{"formula": "Sn2S3", "sg": "P21/m", "xc": "r2SCAN+rVV10", "1L electron affinity [eV]": 4.61, "monolayer thickness excluding van der Waals radii [Å]": 3.80, "stacking period per layer in the parent crystal [Å]": 6.08, "closest interlayer contact distance [Å]": 3.24}
{"formula": "GaN (gallium nitride)", "case": "pair made of zinc substituting for gallium and carbon substituting for gallium (ZnGa–CGa)", "xc": "HSE06", "remark": "shallow levels aren't counted", "highest stable charge state q_max [e]": 1, "minimum stable defect charge q [e]": 0}
{"formula": "Pb3SnTe4(0 1 0) slab", "sg": "Pmn21", "case": "terminated by Te over Sn", "xc": "r2SCAN+rVV10", "tensile surface stress τ averaged over in-plane directions [N/m]": 0.1}
{"formula": "AlN (aluminum nitride)", "case": "pair made of a nitrogen vacancy and boron substituting for aluminum (VN–BAl)", "xc": "HSE06", "remark": "B_Al–v_N can rearrange into a lower defect; shallow levels aren't counted", "highest stable charge state q_max [e]": 3}
{"formula": "Ca2SnO4 (calcium orthostannate)", "sg": "Pbam", "case": "native tin interstitial (Sn_{i})", "xc": "DD-RSH-CAM", "remark": "further charges may be stable", "spectral width of the emission at room temperature (h⁺ capture, initial q = +3) [eV]": 0.86}
{"formula": "goethite (iron oxyhydroxide)", "case": "(0 0 1) facet, terminated by H over half a plane of O, half a plane of O and Fe", "xc": "r2SCAN+U", "shift of the outer H atoms toward the vacuum, relative to the slab midplane [Å]": -0.02}
{"formula": "Mg2GeO4", "sg": "Fd-3m", "case": "(110) surface, ending in half a plane of MgO2 over MgGeO2, from the bulk band edges", "xc": "HSE06", "ionisation energy [eV]": 8.74}
{"formula": "Zn4MnS5(1 1 -4) slab", "sg": "Cm", "case": "terminated by Zn4MnS5 over Zn4MnS5", "xc": "r2SCAN", "average surface formation energy [J/m²]": 0.57, "half the trace of the mean surface stress tensor (tensile positive) [N/m]": 0.2}